First-principles data

* NbF$_{5}$(ads) → NbF$_{4}$(ads) + F(ads) on NbSi$_{2}$(10-12) (Si termination, Cl precoverage 7.8 nm⁻²), in-plane cell area 1.53 nm²: rev-vdW-DF2 (remark: the layer has a lower arrangement that the search missed; the surface itself rearranges; counts from the reactant's rearranged layer) Nb-F distance in the transition state (breaking bond) 2.75 Å, magnitude of the transition state's imaginary frequency (rigid slab) 49 cm-1, net Bader charge on the adsorbate in the transition state -0.40 e, zero-point correction to the forward barrier 0.01 eV